First-principles data

At the DFT (r2SCAN) level, Ca2Pd5Cu2In (No. 127) shows a formation energy of -0.6 eV/atom.
At the r²SCAN with HSE06 band edges level, a vacant Al site in CdAl4As4Se (No. 160) (crystallographic site 3a located at 0, 0, 0.59) (remark: further charges may be stable) shows a transition level ε(1+/0) measured from the VBM of 0.56 eV, a transition level ε(1+/0) measured down from the CBM of 1.68 eV, a transition level ε(0/1-) measured from the VBM of 0.74 eV, a transition level ε(0/1-) measured down from the CBM of 1.50 eV, a transition level ε(2-/3-) measured from the VBM of 1.61 eV and a transition level ε(2-/3-) measured down from the CBM of 0.62 eV.
At the r²SCAN+rVV10 with HSE06 band edges level, a Mg dopant on an In site in AgCuInGaTe4 (No. 82) (optimal growth conditions for forming the defect) shows a formation energy with the Fermi level at midgap of 0.07 eV.
At the DFT (r2SCAN) level, a high-pressure δ-V2O5(001) slab (outermost layer O, subsurface O) shows a surface relaxation Δz of the outer O atoms (relative to the slab center, outward positive) of 0.13 Å.
According to DFT (r2SCAN), a CaNi4Sn2(310) slab (No. 140) (outermost layer 2 Ni, subsurface Sn) has a directionally averaged tensile surface stress of 1.4 N/m.
At the hybrid DFT (HSE06) level, a vacancy of C next to a vacancy of Si in 3C-SiC (F-43m) (remark: shallow levels aren't counted) shows a max. stable charge state of 1 e and a lowest stable charge state of -1 e.
According to DFT (r2SCAN), a Ta3AlC(130) slab (No. 63) (outermost layer Al, subsurface 3 Ta) has a directionally averaged tensile surface stress of 2.9 N/m.
At the CCSD(T) embedded in RPA+ level, a neutral vacant O site in α-quartz GeO2 (charge state 0) (remark: this method missed its lab check) shows a formation energy with respect to 1/2 O2 in the gas phase of 3.78 eV.
According to hybrid DFT (HSE06), the (100) surface of BaVO2(SeO3)F (Pbca) (ending in O over V, from the bulk band edges) has an ionization potential (IP) of 8.0 eV.
According to hybrid DFT (HSE06), LuBr3 (R-3) has a calculated monolayer energy gap of 5.49 eV.
At the hybrid DFT (HSE06) level, an In dopant on a Cd site in ordered CdSnSb0.5P1.5 (No. 5) shows a transition level ε(1+/0) measured from the VBM of 0.80 eV and a transition level ε(1+/0) measured down from the CBM of 0.00 eV.
At the DD-RSH-CAM level, a vacant O site in LuBi3O6 (No. 148) (Wyckoff position 18f (0.02, 0.17, 0.87)) (remark: further charges may be stable) shows a transition level ε(2+/0) measured from the VBM of 2.95 eV and a transition level ε(2+/0) measured down from the CBM of 1.15 eV.